Formula  Symmetry  Functional  Mean atomic volume [A^3/atom]
orthorhombic Tl2SrO2F4  Ccce  GGA-PBE  15.4